Calculated properties

1. Cd₃MgS₄ [R3m]: vdW-DF-C09 average electron effective mass 0.15 m_0
2. GaY₃O₆ [Cmc2₁], +2% (001) biaxial strain: HSE06 average electron effective mass 0.45 m_0
3. CoRb₃H₆ [Fm3̄m]: PBEsol+SOC average electron effective mass 0.69 m_0
4. C₁₄H₁₄N₄O₄ [P1̄], (100) plane strained biaxially by +4.5%, remaining dimensions unchanged: rVV10 (remark: doubtful) average electron effective mass 5.54 m_0
5. Mg₄Se₂STe [I4̄2m]: PBEsol average electron effective mass 0.20 m_0
6. K2CaPbI6 [Fm-3m]: PBEsol average electron effective mass 0.32 m_0
7. B₆As₅Sb [Cm]: PBEsol (remark: doubtful) average electron effective mass 0.29 m_0
8. orthorhombic AgCNS, ε_[001] = +2%, uniaxial: r2SCAN average electron effective mass 0.77 m_0
9. C₅H₈F₄N₂O [C2/c], (001) plane strained biaxially by +1.5%, remaining dimensions unchanged: r2SCAN+D3(BJ) (remark: doubtful) average electron effective mass 2.71 m_0
10. ZrAl₄GeS₁₀ [Amm2], -0.5% (100) biaxial strain: PBEsol (remark: doubtful) average electron effective mass 0.75 m_0
11. SnMg₂Ge₂O₈ [C2/m]: PBEsol average electron effective mass 0.31 m_0
12. C₁₈H₁₆N₂S₄ [P1̄]: r2SCAN average electron effective mass 1.06 m_0
13. MgCdZnHgTe4 [Pmm2], +1% uniaxial strain along [010]: r2SCAN average electron effective mass 0.10 m_0
14. Pb₄ZnS₃Se₂ [I4/mmm]: r2SCAN average electron effective mass 0.35 m_0
15. orthorhombic iron disilicide, -2% (010) biaxial strain: r2SCAN (remark: doubtful: two programs disagree under PBEsol) average electron effective mass 5.01 m_0
16. K₃AsP₂ [C2/c], ε_[100] = -0.8%, uniaxial: PBEsol (remark: doubtful) average electron effective mass 1.54 m_0
17. SnGa₂ZnO₆ [R3]: HSE06 average electron effective mass 0.24 m_0
18. Mg₅CaSe₆ [C2/m], +0.8% (100) biaxial strain: r2SCAN-L average electron effective mass 0.37 m_0
19. CI₃F [Pnma], under an applied pressure of 6 GPa: rVV10 (remark: doubtful) average electron effective mass 0.98 m_0
20. C₁₀H₁₀O₄Te₂ [P1̄], under an applied pressure of 1.5 GPa: r2SCAN+D4+SOC (remark: doubtful: the cell may not be fully relaxed) average electron effective mass 1.38 m_0
21. SnSi5C6 [R3], -3% uniaxial strain along [0001], other dimensions held: LDA average electron effective mass 0.33 m_0
22. Pb₄Cs₄I₃Cl₉ [Pm], +2% (100) biaxial strain: HSE06 average electron effective mass 0.84 m_0
23. C₁₄H₁₂O₈S₄ [P1̄], ε_[100] = +3.6%, uniaxial: r2SCAN+D3(BJ) (remark: doubtful: the result may have an error that comes from the set-up or the analysis) average electron effective mass 3.69 m_0
24. La₂MgSiSe₆ [R3̄]: LDA average electron effective mass 0.74 m_0